According to r2SCAN and r2SCAN+rVV10, Bi2Se3 (P-3m1) has a maximum polar-mode LO frequency ω_LO of 182 1/cm.